formula  space group  system  functional  result
rhombohedral ScTlF6 (scandium thallium fluoride)  #148  same cell size and shape as InTlF6  HSE06+BSE  EB of the lowest-lying direct exciton 1.876 eV; spectral position of the lowest-energy bright exciton 4.429 eV; n at 589 nm including e–h interaction 1.685
CF4  Cmc21  at 2 GPa  HSE06+BSE  EB of the lowest-lying direct exciton 3.462 eV; spectral position of the lowest-energy bright exciton 9.665 eV; n at 589 nm including e–h interaction 1.379
CH5NO2  Pc  at 4 GPa  HSE06+BSE  EB of the lowest-lying direct exciton 3.012 eV; n at 589 nm including e–h interaction 1.660
pyrite-type GeN2  Pa-3  -0.5% biaxial strain in the (001) plane  G0W0+BSE  EB of the lowest-lying direct exciton 0.286 eV; n at 589 nm including e–h interaction 2.596
cubic NaRa2ReO6 (sodium radium rhenium oxide)  #225  -  HSE06+BSE  EB of the lowest-lying direct exciton 1.431 eV; spectral position of the lowest-energy bright exciton 2.468 eV
tetragonal AgZnTaO4 (silver zinc tantalum oxide)  #82  -  HSE06+BSE  EB of the lowest-lying direct exciton 0.901 eV; spectral position of the lowest-energy bright exciton 3.236 eV; n at 589 nm including e–h interaction 1.920
triclinic C8H9NOS  #2  at 3 GPa  G0W0+BSE  EB of the lowest-lying direct exciton 1.579 eV; spectral position of the lowest-energy bright exciton 4.790 eV; n at 589 nm including e–h interaction 1.920
monoclinic MgSnP2O8  #12  +1% equibiaxial strain in (010)  HSE06+BSE  EB of the lowest-lying direct exciton 0.723 eV; n at 589 nm including e–h interaction 1.785